{"formula": "RbTl2NbSe4", "sg": "I-42m", "case": "at 3 GPa", "xc": "HSE06", "calculated bandgap [eV]": 2.36}